Computed values

With HSE06, we obtain for Cs$_{2}$Cd$_{6}$Te$_{7}$ (P$\bar{3}$, #147) a calculated band gap of 2.07 eV. With r²SCAN+D4, we obtain for PBr$_{3}$ (Pnma, #62) a density of 3.42 g/cm^3 and an energy relative to competing phases of -55 meV per atom. In the lab, it shows a density of 3.47 g/cm³ (from unit cell). With r²SCAN+rVV10, we obtain for CrAsO$_{4}$ (I4$_{1}$md, #109) a ΔE$_{f}$ of -1.84 eV/atom. When CrAsO4 (phase not stated) is measured, the formation enthalpy is -1062.1 kJ/mol (298.15 K). With r²SCAN, we obtain for SmPt2In7 (I4/mmm) a mean atomic volume of 23.1 Å³/atom. Calculations on BaCaAu$_{2}$Ge$_{2}$ (P$\bar{3}$m1, #164) with r²SCAN yield a mean atomic volume of 25.0 Å³/atom. With r²SCAN+rVV10, we obtain for AgSbI$_{4}$ (P2/m, #10) a density of 5.59 g/cm^3, an energy relative to competing phases of 15 meV per atom and a cohesive energy per atom of 2.28 eV/atom. With r²SCAN+rVV10, we obtain for TlCaCl$_{3}$ (Pnma, #62) a mean atomic volume of 28.4 Å³/atom. Calculations on Na$_{2}$LaYS$_{4}$ (R$\bar{3}$m, #166) with r²SCAN+rVV10 yield a ΔE$_{f}$ of -2.13 eV/atom.